{"compound": "the reaction SiH2OC(CH3)(CHC(CH3)(O))* → SiHOC(CH3)(CHC(CH3)(O))* + H* on Co/Si-terminated CoSi2(110)", "method": "harmonic transition-state theory on rev-vdW-DF2", "remark": "this method missed its lab check on barriers", "log10 kf(200 °C) in s⁻¹": 11.9, "log10 kf(300 °C) in s⁻¹": 12.2, "log10 kf(400 °C) in s⁻¹": 12.4, "base-10 logarithm of the per-site reverse rate constant in s⁻¹ at 300 °C and unit coverages": 13.1}
{"compound": "the reaction C2* → 2 C* on Al/Rh-terminated RhAl(110)", "method": "harmonic transition-state theory on rev-vdW-DF2", "remark": "this method missed its lab check on barriers; only an estimate, as no saddle converged", "log10 kf(200 °C) in s⁻¹": -16.3, "log10 kf(300 °C) in s⁻¹": -11.1, "log10 kf(400 °C) in s⁻¹": -7.5, "base-10 logarithm of the per-site reverse rate constant in s⁻¹ at 300 °C and unit coverages": 5.4}
{"compound": "SiH2F* → SiHF* + H* on the Si-terminated (10-11) surface of hexagonal MoSi2", "method": "harmonic transition-state theory on RPBE//rev-vdW-DF2", "remark": "the surface itself rearranges; a pose with a barely broken bond is lower", "log10 kf(200 °C) in s⁻¹": 13.0, "log10 kf(300 °C) in s⁻¹": 13.1, "log10 kf(400 °C) in s⁻¹": 13.1}
{"compound": "NH* + O* → OH* + N* on an Si-terminated tetragonal-phase WSi2(112) slab", "method": "harmonic transition-state theory on r2SCAN+rVV10//rev-vdW-DF2", "remark": "the same calculation in rev-vdW-DF2 missed its lab check on barriers; the surface itself rearranges", "common logarithm of the rate constant of the forward reaction in s⁻¹ per site, at 200 °C and unit coverages": 5.6, "common logarithm of the rate constant of the forward reaction in s⁻¹ per site, at 300 °C and unit coverages": 6.9, "common logarithm of the rate constant of the forward reaction in s⁻¹ per site, at 400 °C and unit coverages": 7.9}
{"compound": "surface reaction CCHC(ads) → CHC(ads) + C(ads) on the Si/Ti-terminated (131) face of C54-TiSi2 (lattice parameters a < b < c)", "method": "harmonic transition-state theory on optB88-vdW//rev-vdW-DF2", "remark": "the same calculation in rev-vdW-DF2 missed its lab check on barriers; the barrier may be too low, as DFT didn't follow the whole path", "log10 kf(200 °C) in s⁻¹": -1.6, "log10 kf(300 °C) in s⁻¹": 1.1, "log10 kf(400 °C) in s⁻¹": 2.9}
{"compound": "loss of one H atom from adsorbed CH3C(O)CHCHCHC to the Rh(211) surface, leaving CH2C(O)CHCHCHC* and H*", "method": "harmonic transition-state theory on r2SCAN+rVV10//rev-vdW-DF2", "remark": "the same calculation in rev-vdW-DF2 missed its lab check on barriers; the slab's lower magnetic state isn't used", "log10 kf(200 °C) in s⁻¹": 8.0, "log10 kf(300 °C) in s⁻¹": 8.9, "log10 kf(400 °C) in s⁻¹": 9.5, "base-10 logarithm of the per-site reverse rate constant in s⁻¹ at 300 °C and unit coverages": 7.2}
{"compound": "loss of one H atom from adsorbed CH3O to the Ru(0001) surface, leaving HCHO* and H*", "method": "harmonic transition-state theory on optB88-vdW//rev-vdW-DF2", "remark": "the same calculation in rev-vdW-DF2 missed its lab check on barriers", "log10 kf(200 °C) in s⁻¹": 5.8, "log10 kf(300 °C) in s⁻¹": 7.0, "log10 kf(400 °C) in s⁻¹": 7.9, "base-10 logarithm of the per-site reverse rate constant in s⁻¹ at 300 °C and unit coverages": 7.0}
{"compound": "elementary step CH3CH2CH2CH2* + * → CH3CH2CH2CH* + H* on NbSi2(10-12) with Si termination", "method": "harmonic transition-state theory on RPBE//rev-vdW-DF2", "remark": "the barrier may be too low, as DFT didn't follow the whole path", "log10 kf(200 °C) in s⁻¹": 4.3, "log10 kf(300 °C) in s⁻¹": 5.8, "log10 kf(400 °C) in s⁻¹": 6.9, "base-10 logarithm of the per-site reverse rate constant in s⁻¹ at 300 °C and unit coverages": 8.4}
{"compound": "dissociation of PtO(acac)* into Pt(acac)* and O* on Pt(111)", "system": "acac: acetylacetonate", "method": "harmonic transition-state theory on r2SCAN+rVV10//rev-vdW-DF2", "remark": "the same calculation in rev-vdW-DF2 missed its lab check on barriers", "log10 kf(200 °C) in s⁻¹": 5.6, "log10 kf(300 °C) in s⁻¹": 7.1, "log10 kf(400 °C) in s⁻¹": 8.1, "base-10 logarithm of the per-site reverse rate constant in s⁻¹ at 300 °C and unit coverages": 5.9}
{"compound": "reaction Al(iPr-amd)(CH3)2* → Al(iPr-amd)(CH3)* + CH3* on Al-terminated θ-CuAl2(001)", "system": "iPr-amd: N,N'-diisopropylacetamidinate", "method": "harmonic transition-state theory on r2SCAN+rVV10//rev-vdW-DF2", "remark": "the same calculation in rev-vdW-DF2 missed its lab check on barriers; the barrier may be too low, as DFT didn't follow the whole path", "log10 kf(200 °C) in s⁻¹": 9.3, "log10 kf(300 °C) in s⁻¹": 10.2, "log10 kf(400 °C) in s⁻¹": 10.7, "base-10 logarithm of the per-site reverse rate constant in s⁻¹ at 300 °C and unit coverages": 5.6, "common logarithm of the reaction probability per molecule striking the surface from the gas at 300 °C": -2.2}
{"compound": "loss of one F atom from adsorbed SiHF to the Mo(110) surface, leaving SiH* and F*", "method": "harmonic transition-state theory on RPBE//rev-vdW-DF2", "log10 kf(200 °C) in s⁻¹": 1.8, "log10 kf(300 °C) in s⁻¹": 3.7, "log10 kf(400 °C) in s⁻¹": 5.0, "base-10 logarithm of the per-site reverse rate constant in s⁻¹ at 300 °C and unit coverages": 6.5}
{"compound": "reaction Ti(NH3)CpCl2* → Ti(NH2)CpCl2* + H* on N/Ti-terminated TiN(100)", "method": "harmonic transition-state theory on rev-vdW-DF2", "remark": "this method missed its lab check on barriers", "log10 kf(200 °C) in s⁻¹": 4.4, "log10 kf(300 °C) in s⁻¹": 5.7, "log10 kf(400 °C) in s⁻¹": 6.6, "base-10 logarithm of the per-site reverse rate constant in s⁻¹ at 300 °C and unit coverages": 0.8}
{"compound": "SiCl* dissociation to Cl* and Si* on Si-terminated IrSi(011) (indexed with b < a < c)", "method": "harmonic transition-state theory on RPBE//rev-vdW-DF2", "remark": "the saddle is mainly another motion than the bond's breaking", "log10 kf(200 °C) in s⁻¹": 6.4, "log10 kf(300 °C) in s⁻¹": 7.5, "log10 kf(400 °C) in s⁻¹": 8.2, "base-10 logarithm of the per-site reverse rate constant in s⁻¹ at 300 °C and unit coverages": 6.3}
{"compound": "reaction AlH3(N(CH3)3)* → AlH3* + N(CH3)3* on Al/Ni-terminated NiAl(110) precovered with 4.3 CO per nm²", "system": "0.94 nm² of surface per periodic cell", "method": "harmonic transition-state theory on r2SCAN+rVV10//rev-vdW-DF2", "remark": "the same calculation in rev-vdW-DF2 missed its lab check on clean surfaces' barriers; may be too fast, as any rise to the separated fragments isn't counted", "log10 kf(200 °C) in s⁻¹": 3.8, "log10 kf(300 °C) in s⁻¹": 5.5, "log10 kf(400 °C) in s⁻¹": 6.7, "common logarithm of the reaction probability per surface collision from the gas phase at 300 °C, layer blocking not included": 0.0}
{"compound": "MoOBr3* → MoOBr2* + Br* on the Mo/N-terminated β-Mo2N(001) surface", "method": "harmonic transition-state theory on optB88-vdW//rev-vdW-DF2", "remark": "the same calculation in rev-vdW-DF2 missed its lab check on barriers", "log10 kf(200 °C) in s⁻¹": 10.5, "log10 kf(300 °C) in s⁻¹": 10.9, "log10 kf(400 °C) in s⁻¹": 11.2, "base-10 logarithm of the per-site reverse rate constant in s⁻¹ at 300 °C and unit coverages": 11.2}
{"compound": "the reaction CH2C* → CHC* + H* on Si-terminated HfSi(210) (axes b < c < a)", "method": "harmonic transition-state theory on r2SCAN+rVV10//rev-vdW-DF2", "remark": "the same calculation in rev-vdW-DF2 missed its lab check on barriers", "log10 kf(200 °C) in s⁻¹": 2.5, "log10 kf(300 °C) in s⁻¹": 4.3, "log10 kf(400 °C) in s⁻¹": 5.6, "base-10 logarithm of the per-site reverse rate constant in s⁻¹ at 300 °C and unit coverages": 8.2}
{"compound": "loss of one H atom from adsorbed (CH3)2NNH2 to the W(110) surface, leaving CH3N(CH2)NH2* and H*", "method": "harmonic transition-state theory on optB88-vdW//rev-vdW-DF2", "remark": "the same calculation in rev-vdW-DF2 missed its lab check on barriers", "log10 kf(200 °C) in s⁻¹": 7.8, "log10 kf(300 °C) in s⁻¹": 8.6, "log10 kf(400 °C) in s⁻¹": 9.2, "base-10 logarithm of the per-site reverse rate constant in s⁻¹ at 300 °C and unit coverages": 1.3, "common logarithm of the reaction probability per molecule striking the surface from the gas at 300 °C": 0.0}
{"compound": "reaction AlCpCl* → Al(Cp)* + Cl* on Al-terminated RuAl(100)", "method": "harmonic transition-state theory on rev-vdW-DF2", "remark": "this method missed its lab check on barriers", "log10 kf(200 °C) in s⁻¹": 9.4, "log10 kf(300 °C) in s⁻¹": 10.0, "log10 kf(400 °C) in s⁻¹": 10.4}
{"compound": "SiH2CH3_ads → CH3_ads + SiH2_ads on ScSi(010) (Sc/Si-term., c < a < b)", "method": "harmonic transition-state theory on rev-vdW-DF2", "remark": "this method missed its lab check on barriers; the program warned about an electronic state", "log10 kf(200 °C) in s⁻¹": 5.4, "log10 kf(300 °C) in s⁻¹": 6.5, "log10 kf(400 °C) in s⁻¹": 7.3, "base-10 logarithm of the per-site reverse rate constant in s⁻¹ at 300 °C and unit coverages": 5.9}
{"compound": "the reaction Ti(N(CH3)2)2(Cp)* → Ti(N(CH3)2)(Cp)* + N(CH3)2* on Si-terminated TiSi(210) (axes b < c < a)", "method": "harmonic transition-state theory on rev-vdW-DF2", "remark": "this method missed its lab check on barriers", "log10 kf(200 °C) in s⁻¹": 10.3, "log10 kf(300 °C) in s⁻¹": 10.9, "log10 kf(400 °C) in s⁻¹": 11.3, "base-10 logarithm of the per-site reverse rate constant in s⁻¹ at 300 °C and unit coverages": 8.3}
{"compound": "reaction SiClI2* → SiClI* + I* on Si-terminated ZrSi2(021) (axes c < a < b)", "method": "harmonic transition-state theory on rev-vdW-DF2", "remark": "this method missed its lab check on barriers", "log10 kf(200 °C) in s⁻¹": 10.0, "log10 kf(300 °C) in s⁻¹": 10.5, "log10 kf(400 °C) in s⁻¹": 10.8, "base-10 logarithm of the per-site reverse rate constant in s⁻¹ at 300 °C and unit coverages": 2.2}
{"compound": "elementary step CH3CC* + * → CH2CC* + H* on NiSi2(111) with Si termination", "method": "harmonic transition-state theory on r2SCAN+rVV10//rev-vdW-DF2", "remark": "the same calculation in rev-vdW-DF2 missed its lab check on barriers", "log10 kf(200 °C) in s⁻¹": -0.8, "log10 kf(300 °C) in s⁻¹": 1.5, "log10 kf(400 °C) in s⁻¹": 3.1, "base-10 logarithm of the per-site reverse rate constant in s⁻¹ at 300 °C and unit coverages": 1.5}
{"compound": "Rh(CH2CHCH2)(CO)* → Rh(CO)* + CH2CHCH2* reaction on silicon-terminated MnP-type RhSi(011) (axes b < a < c)", "method": "harmonic transition-state theory on optB88-vdW//rev-vdW-DF2", "remark": "the same calculation in rev-vdW-DF2 missed its lab check on barriers; only an estimate, as no saddle converged", "log10 kf(200 °C) in s⁻¹": 8.0, "log10 kf(300 °C) in s⁻¹": 8.9, "log10 kf(400 °C) in s⁻¹": 9.5, "base-10 logarithm of the per-site reverse rate constant in s⁻¹ at 300 °C and unit coverages": 11.5}
{"compound": "reaction star-C4* → CCC* + C* on Ru/Si-terminated CsCl-type RuSi(110)", "system": "star-C4: three bare carbon atoms around a fourth", "method": "harmonic transition-state theory on r2SCAN+rVV10//rev-vdW-DF2", "remark": "the same calculation in rev-vdW-DF2 missed its lab check on barriers", "log10 kf(200 °C) in s⁻¹": 1.2, "log10 kf(300 °C) in s⁻¹": 3.4, "log10 kf(400 °C) in s⁻¹": 4.9, "base-10 logarithm of the per-site reverse rate constant in s⁻¹ at 300 °C and unit coverages": -0.9}
{"compound": "elementary step SiClF2* + * → SiF2* + Cl* on TaSi2(10-12) with Si termination", "method": "harmonic transition-state theory on RPBE//rev-vdW-DF2", "log10 kf(200 °C) in s⁻¹": 7.7, "log10 kf(300 °C) in s⁻¹": 8.5, "log10 kf(400 °C) in s⁻¹": 9.1, "base-10 logarithm of the per-site reverse rate constant in s⁻¹ at 300 °C and unit coverages": 8.5}
{"compound": "loss of one H atom from adsorbed CH3CH(CH3)OH to the Co(0001) surface, leaving CH3CH(CH2)OH* and H*", "method": "harmonic transition-state theory on optB88-vdW//rev-vdW-DF2", "remark": "the same calculation in rev-vdW-DF2 missed its lab check on barriers", "log10 kf(200 °C) in s⁻¹": 3.3, "log10 kf(300 °C) in s⁻¹": 4.8, "log10 kf(400 °C) in s⁻¹": 5.9, "base-10 logarithm of the per-site reverse rate constant in s⁻¹ at 300 °C and unit coverages": 6.7, "common logarithm of the reaction probability per molecule striking the surface from the gas at 300 °C": -5.3}
{"compound": "cyclo[CH(SiCl)CHCHCHCH](a) → Cp(a) + SiCl(a) step on a Mo3Si(110) slab with Si termination", "method": "harmonic transition-state theory on RPBE//rev-vdW-DF2", "remark": "the barrier may be far too high, as the path may not begin at the reactant's lowest pose", "log10 kf(200 °C) in s⁻¹": 8.4, "log10 kf(300 °C) in s⁻¹": 9.4, "log10 kf(400 °C) in s⁻¹": 10.2, "base-10 logarithm of the per-site reverse rate constant in s⁻¹ at 300 °C and unit coverages": 6.1}
{"compound": "dissociation of adsorbed HF into adsorbed F and H on Al/Co-terminated CoAl(110)", "method": "harmonic transition-state theory on r2SCAN+rVV10//rev-vdW-DF2", "remark": "the same calculation in rev-vdW-DF2 missed its lab check on barriers; the slab's lower magnetic state isn't used", "log10 kf(200 °C) in s⁻¹": 11.5, "log10 kf(300 °C) in s⁻¹": 11.5, "log10 kf(400 °C) in s⁻¹": 11.5, "base-10 logarithm of the per-site reverse rate constant in s⁻¹ at 300 °C and unit coverages": -1.9, "common logarithm of the reaction probability per molecule striking the surface from the gas at 300 °C": -0.4}
{"compound": "the reaction Ta(CH3O)3(NH2)* → Ta(CH3OH)(CH3O)2(NH)* on N-terminated ε-TaN(10-11)", "method": "harmonic transition-state theory on rev-vdW-DF2", "remark": "this method missed its lab check on barriers", "log10 kf(200 °C) in s⁻¹": 2.8, "log10 kf(300 °C) in s⁻¹": 4.7, "log10 kf(400 °C) in s⁻¹": 6.0, "300 °C reverse rate constant, log10(k/s⁻¹)": 10.5}
{"compound": "elementary step AlH2Br* + * → AlH2* + Br* on Al3Ta(110) with Al termination", "method": "harmonic transition-state theory on rev-vdW-DF2", "remark": "this method missed its lab check on barriers", "log10 kf(200 °C) in s⁻¹": 7.0, "log10 kf(300 °C) in s⁻¹": 8.0, "log10 kf(400 °C) in s⁻¹": 8.8, "base-10 logarithm of the per-site reverse rate constant in s⁻¹ at 300 °C and unit coverages": 11.2, "common logarithm of the reaction probability per molecule striking the surface from the gas at 300 °C": 0.0}
{"compound": "SiH2Cl2(a) → SiHCl2(a) + H(a) on NiSi(111)-Ni/Si", "method": "harmonic transition-state theory on RPBE//rev-vdW-DF2", "remark": "the reactant is unbound in this method, so this means little", "log10 kf(200 °C) in s⁻¹": 8.8, "log10 kf(300 °C) in s⁻¹": 9.2, "log10 kf(400 °C) in s⁻¹": 9.6}
{"compound": "the reaction CH3NCH* → CH3NC* + H* on Cu(111)", "method": "harmonic transition-state theory on optB88-vdW//rev-vdW-DF2", "remark": "the same calculation in rev-vdW-DF2 missed its lab check on barriers", "log10 kf(200 °C) in s⁻¹": 4.8, "log10 kf(300 °C) in s⁻¹": 6.4, "log10 kf(400 °C) in s⁻¹": 7.5, "base-10 logarithm of the per-site reverse rate constant in s⁻¹ at 300 °C and unit coverages": 5.3}